With r2SCAN on HSE06 geometries, we obtain for In-site Al in bixbyite In2O3 [Ia-3] (charge +1, spin 1/2, on the In site with 6 O at a mean 2.19 Å, about C2 symmetry, nucleus: In with 6 O at 2.13 to 2.25 Å, 4.21 Å from the atom with the most spin, mean of 2 alike) (remark: the isotropic part lacks core polarization) an A_iso(¹¹⁵In) of -10.4 MHz and an axial component of the ¹¹⁵In hyperfine tensor, (A∥ − a_iso)/2 of 0.34 MHz.
With r2SCAN meta-GGA, we obtain for an O atom (bonded to 1 In and 2 Ga; 3.28 Å from the defect) at an O vacancy holding one H (charge -1; as H on metal; the missing O was bonded to 1 In and 2 Ga; nearest metals In at 1.5 Å, Ga at 1.7 Å, Ga at 2.7 Å, Ga at 3.5 Å and In at 3.7 Å) in amorphous indium gallium oxide with an atomic In:Ga ratio of 1:1 (remark: such values missed their lab check; a learned potential made the glass; metals trap two of the electrons, and in HSE06 such forms are almost never as stable as charge +1) an electric quadrupole coupling constant C_Q of the O-17 nucleus of 5.15 MHz and an electric field gradient asymmetry parameter of 0.73.
Calculations on benzotriazole adsorbed on bare Si(100), with buckled dimers (p(2×2)) (coverage 0.85 per nm², intact) with r2SCAN+rVV10 (remark: this method missed its lab check) yield an adsorption energy, defined as E(adsorbate/surface) − E(surface) − E(free adsorbate) of -2.22 eV.
With r2SCAN+rVV10, we obtain for initially pristine wurtzite ZnO(10-10) with HBr adsorbed at 6.0 nm⁻² (1.34 nm² cell) (remark: a rebuilt layer, which a real surface needn't reach) a mean Bader charge of added H bonded to 1 O of 0.60 e and a d_H-O (avg.), added H bound to 1 O of 0.982 Å.
With r2SCAN+rVV10, we obtain for a slab model of the orthorhombic Pca21 Hf0.5Zr0.5O2 (111) surface (free-standing, 2 cation layers) (polar axis c, Hf and Zr in alternate planes, with 4 × (O replaced by 2 F) on each face per 45 Å² cell) (remark: not checked against measurements; it may have no barrier to the lower form; only metastable) a mean bond length of F bound to 1 cation (at the polarization's positive face) of 1.89 Å, a mean Bader charge of F bound to 1 cation (at the polarization's positive face) of -0.65 e, an average bond length of 2-fold coordinated F at the positive polar surface of 2.13 Å, an average Bader charge of F_2c on the P+ surface of -0.74 e, an average bond length of 3-fold coordinated F at the positive polar surface of 2.20 Å and an average Bader charge of F_3c on the P+ surface of -0.76 e.
Calculations on the reaction 1/2 I2(g) → I(surface) on Al(111) slab, initially bare, with I surface coverage of 7.3 atoms per square nanometre (0.83 nm² cell) with r2SCAN+rVV10 (remark: this method missed its lab check; a rebuilt layer, which a real surface needn't reach) yield an average ΔE of reaction over the coverage range from zero to the present coverage of -1.39 eV and a ΔE_r averaged over the coverage interval starting at 4.8 nm⁻² and ending at this coverage of -1.26 eV.
With r2SCAN meta-GGA, we obtain for an O atom (bonded to 1 Ga and 2 Zn; 3.00 Å from the defect) at an O vacancy holding two H (charge 0; as two H on metals; the missing O was bonded to 2 In and 1 Ga; nearest metals In at 1.8 Å, Ga at 1.8 Å, In at 2.3 Å, Ga at 3.1 Å and Ga at 3.2 Å) in a-InGaZnO (In:Ga:Zn = 1:3:2) (remark: such values missed their lab check; a learned potential made the glass) an electric quadrupole coupling constant C_Q of the O-17 nucleus of 4.60 MHz and an electric field gradient asymmetry parameter of 0.23.
Calculations on the reaction Mo(CH2CHCH2)Cp(CO)2* → Mo(CH2CHCH)Cp(CO)2* + H* on Mo(110) precovered with 2.9 CH2CHCH2 per nm² (1.75 nm² cell) with harmonic transition-state theory on RPBE//rev-vdW-DF2 (remark: the layer rearranges into a higher form than its reference, and a lower one may exist; an adsorbed state may be short-lived; the search may have missed a lower arrangement of the layer; only an estimate, as no saddle converged; may be too fast, as any rise to the separated fragments isn't counted; the reactant is unbound in this method, so this means little) yield a log10 k_f(200 °C) in s⁻¹ of 10.8, a log10 k_f(300 °C) in s⁻¹ of 11.2 and a log10 k_f(400 °C) in s⁻¹ of 11.5.